Calculated properties

| compound | system | functional | remark | result |
|---|---|---|---|---|
| polar orthorhombic Hf0.5Zr0.5O2 (space group 29) with a cation-site Ge fraction of 6.25% | (001) thin film under -1% epitaxial strain, equal biaxial, one Hf15Zr15Ge2O64 SQS supercell, single-domain, Cartesian 1 along the longest lattice vector of the polar cell, 3 along +P with fluorite as the zero of polarization | r2SCAN | not checked against measurements | effective piezoelectric coefficient d33,f of a clamped film along the film normal -3.47 pm/V |
| wurtzite Al0.67Sc0.33N with Be on 8.33% of the cation sites and O on 8.33% of the anion sites | stress-free, one quasi-random Al28Sc16Be4N44O4 cell, single domain | r2SCAN | the same calculation in r2SCAN+rVV10 missed its lab check; functionals disagree widely | effective thin-film piezoelectric constant d33,f, clamped in plane, along c 12.17 pm/V |
| Ga-substituted polar orthorhombic ZrO2 with Ga on 6.25% of cation sites and 1.56% of the O sites vacant to compensate it | (001) thin film under -2% epitaxial strain, equal biaxial, one Zr30Ga2O63 SQS supercell, single-domain, Cartesian 1 along the longest lattice vector of the polar cell, 3 along +P with fluorite as the zero of polarization | r²SCAN+rVV10 | not checked against measurements; functionals disagree widely | effective piezoelectric coefficient d33,f of a clamped film along the film normal -1.24 pm/V |
| Er-substituted polar orthorhombic Hf0.5Zr0.5O2 with Er on 6.25% of cation sites and 1.56% of the O sites vacant to compensate it | (111) thin film under -2% epitaxial strain, equal biaxial, one Hf15Zr15Er2O63 SQS supercell, single-domain, Cartesian 1 along the longest lattice vector of the polar cell, 3 along +P with fluorite as the zero of polarization | PBEsol | not checked against measurements | effective piezoelectric coefficient d33,f of a clamped film along the film normal -3.21 pm/V |
| Ge-doped polar orthorhombic (Pca2_1) ZrO2 with Ge on 6.25% of cation sites, the dopants filling adjacent cation planes normal to the polar phase's c axis in turn | zero stress, Zr30Ge2O64 supercell, single domain, axis 1 ∥ long axis, axis 3 ∥ P (fluorite reference) | r2SCAN | not checked against measurements | effective thin-film piezoelectric constant d33,f, clamped in plane, along c -4.36 pm/V |
| HfO2:(La,Nb) in the polar Pca2₁ phase, on 6.25% and 6.25% of cation sites respectively | (001) thin film under -2% epitaxial strain, equal biaxial, one Hf28La2Nb2O64 SQS supercell, single-domain, Cartesian 1 along the longest lattice vector of the polar cell, 3 along +P with fluorite as the zero of polarization | r2SCAN | not checked against measurements | effective piezoelectric coefficient d33,f of a clamped film along the film normal -1.98 pm/V |
| wurtzite AlN co-doped with Zn (8.33% of cation sites) and Ti (8.33% of cation sites) | (0001) layer biaxially strained by +3%, one quasi-random Al40Zn4Ti4N48 structure, one polar domain | r2SCAN | the same calculation in r2SCAN+rVV10 missed its lab check | effective piezoelectric coefficient d33,f of a clamped film along the film normal 10.00 pm/V |
| polar orthorhombic (Pca21) Hf0.5Zr0.5O2 with Cr on 18.8% of the cation sites and compensating vacancies on 4.69% of the O sites | stress-free, one quasi-random Hf13Zr13Cr6O61 cell, single domain, axis 1 the long one and 3 along the polarization as counted from fluorite | LDA | not checked against measurements | effective thin-film piezoelectric constant d33,f, clamped in plane, along c -5.44 pm/V |